DFT results

Task: estimate the DFT-HSE06 result for Cd2PbS3 [Imm2, orthorhombic] (+4.5% uniaxial strain along [001], other dimensions held).
Answer: computed smallest direct gap 2.752 eV

Task: estimate the DFT-HSE06 result for FrBr2 [C2/m, monoclinic].
Answer: computed smallest direct gap 3.207 eV

Task: estimate the DFT-r2SCAN result for Li2ScO2F [P-3m1].
Answer: formation energy -3.2 eV per atom

Q: What does SevenNet-l3i5 (machine-learned potential) give for Ga2Mo3VC2 [P3m1, trigonal]?
A: The shear modulus (Hill average) is 57.67 GPa, the Young's modulus (Hill average) is 156.7 GPa, the elastic constant C11 is 243.3 GPa, the elastic constant C12 is 130.4 GPa, the elastic constant C13 is 165.1 GPa and the elastic constant C33 is 272.1 GPa.